{"compound": "neutral 180-degree domain wall in single-layer TiOI2 with the NbOI2 structure", "system": "started between two chains, two walls per 2 cells", "method": "PBEsol", "remark": "not checked against measurements; the wall may be at a saddle, and functionals differ widely", "wall line energy γ_DW (negative values indicate a preference for stripes) [meV/Å]": 0.63, "maximum polar displacement within a domain as a fraction of the single-domain value": 0.99}
{"compound": "uncharged 180° domain wall in a CuInP2S6-type monolayer of CuScP2Se6", "system": "started between two rows of mobile ions, two walls per 2 cells", "method": "r2SCAN+rVV10", "remark": "not checked against measurements; the wall may be at a saddle, and functionals differ widely", "wall line energy γ_DW (negative values indicate a preference for stripes) [meV/Å]": -9.86, "maximum polar displacement within a domain as a fraction of the single-domain value": 1.09}
{"compound": "uncharged 180° domain wall in a CuInP2S6-type monolayer of CuAlP2Se6", "system": "started between two rows of mobile ions, two walls per 4 cells", "method": "PBEsol", "remark": "not checked against measurements; the wall may be at a saddle, and functionals differ widely", "wall line energy γ_DW (negative values indicate a preference for stripes) [meV/Å]": -15.32, "width of the domain wall from the steepest gradient between rows [Å]": 4.9, "maximum polar displacement within a domain as a fraction of the single-domain value": 1.13}
{"compound": "neutral 180-degree domain wall in single-layer GeSe with the SnS structure", "system": "at +4% strain along the armchair axis with the other axis held, started between two rows, two walls per 10 cells", "method": "LDA", "remark": "not checked against measurements; the wall may be at a saddle, and functionals differ widely", "wall line energy γ_DW (negative values indicate a preference for stripes) [meV/Å]": 61.58, "width of the domain wall from the steepest gradient between rows [Å]": 6.6, "maximum polar displacement within a domain as a fraction of the single-domain value": 0.97}
{"compound": "an uncharged 180° domain wall in an SnS-type monolayer of Sn2STe (Sn and S above, Sn and Te below)", "system": "started on a row with an upper metal, two walls per 6 cells", "method": "PBEsol", "remark": "not checked against measurements; the wall may be at a saddle, and functionals differ widely", "wall line energy γ_DW (negative values indicate a preference for stripes) [meV/Å]": 29.74, "maximum polar displacement within a domain as a fraction of the single-domain value": 1.04}
{"compound": "neutral 180° domain wall in SnS-type monolayer PbSnSe2 with Sn and Se on top and Pb and Se at the bottom", "system": "two walls every 6 cells, initial wall centre on a row whose metal sits up", "method": "r2SCAN+rVV10", "remark": "not checked against measurements; the wall may be at a saddle, and functionals differ widely", "wall line energy γ_DW (negative values indicate a preference for stripes) [meV/Å]": 13.81, "maximum polar displacement within a domain as a fraction of the single-domain value": 0.64}
{"compound": "an uncharged 180° domain wall in an SnS-type monolayer of SnGeSe2 (Ge and Se above, Sn and Se below)", "system": "started between two rows, two walls per 6 cells", "method": "LDA", "remark": "not checked against measurements; the wall may be at a saddle, and functionals differ widely", "wall line energy γ_DW (negative values indicate a preference for stripes) [meV/Å]": 25.81, "maximum polar displacement within a domain as a fraction of the single-domain value": 0.89}
{"compound": "neutral 180° domain wall in SnS-type monolayer SnGeTe2 with Ge and Te on top and Sn and Te at the bottom", "system": "starting geometry with the wall between two rows, 2 walls in 10 unit cells", "method": "LDA", "remark": "not checked against measurements; the wall may be at a saddle, and functionals differ widely", "wall line energy γ_DW (negative values indicate a preference for stripes) [meV/Å]": 19.45, "width of the domain wall from the steepest gradient between rows [Å]": 10.8, "maximum polar displacement within a domain as a fraction of the single-domain value": 0.93}